First-principles data

Compound & System & Method & Remark & a$_{iso}$(¹¹⁵In) [MHz] & Weakest principal hyperfine coupling to the indium-115 nucleus [MHz] & Principal ¹¹⁵In hyperfine coupling constant of intermediate magnitude [MHz] & ¹¹⁵In A-tensor principal value (largest by absolute value) [MHz] \\
\hline
non-crystalline In–Ga–Zn oxide with [In]:[Ga]:[Zn] = 4:2:3 & In atom (neighbours O at 2.13, 2.17, 2.17, 2.18 and 2.26 Å; H at 2.13 Å; nearest metal In at 2.92 Å; 2.03 Å from the defect) at an O vacancy holding one H (charge 0; as H on metal; the missing O was bonded to 3 In; nearest metals In at 2.0 Å, In at 2.0 Å, In at 2.3 Å, Zn at 2.8 Å and Zn at 3.0 Å) & r2SCAN meta-GGA & not checked against measurements; a learned potential made the glass; it may ionize in a larger cell; this method's Ga and In couplings were 30 to 70% too small in two measured radicals; the isotropic part lacks core polarization; this form is never the stable one in HSE06 & 145 & 133 & 136 & 167 \\
a-InGaZnO$_{4}$ (cooling rate 270 K/ps) & In atom (neighbours O at 2.11, 2.18, 2.20, 2.21, 2.33 and 2.49 Å; nearest metal Ga at 3.11 Å; 4.25 Å from the defect) at an O vacancy holding one H (charge 0; as H on metal; the missing O was bonded to 2 In and 1 Ga; nearest metals Ga at 1.9 Å, In at 2.3 Å, Zn at 2.7 Å, In at 2.7 Å and In at 3.6 Å) & LAK on r2SCAN geometries & not checked against measurements; a learned potential made the glass; it may ionize in a larger cell; the isotropic part lacks core polarization; this form is never the stable one in HSE06 & 176 & 173 & 174 & 182 \\